Calculated properties

Calculations on CuAgB2S2Se2 (space group C2) with r²SCAN yield an average bond length from Cu to its 4 closest atoms of 2.410 Å and an average bond length from Ag to its 4 closest atoms of 2.526 Å.

With r²SCAN, we obtain for Cu$_{2}$CdGeS$_{3}$Te (space group Cm) an average bond length from Cu to its 4 closest atoms of 2.378 Å.

With r²SCAN, we obtain for CuAg$_{2}$Al$_{3}$S$_{6}$ (space group C2) an average bond length from Cu to its 4 closest atoms of 2.340 Å and an average bond length from Ag to its 4 closest atoms of 2.514 Å.

Calculations on LiCuSi$_{4}$P$_{6}$ (space group Cm) with r²SCAN yield an average bond length from Cu to its 4 closest atoms of 2.285 Å and an average bond length from Li to its 4 closest atoms of 2.373 Å.

Calculations on CuAg3Ge2Se2Te4 (space group P1) with r²SCAN yield an average bond length from Cu to its 4 closest atoms of 2.538 Å.

With r²SCAN, we obtain for Ba$_{3}$CuAg$_{2}$O$_{6}$ (space group C2/m) an average bond length from Cu to its 4 closest atoms of 1.916 Å and an average bond length from Ag to its 4 closest atoms of 2.180 Å.

With HSE06, we obtain for CuAgIn$_{2}$S$_{2}$Se$_{2}$ (space group P1) an average bond length from Cu to its 4 closest atoms of 2.414 Å.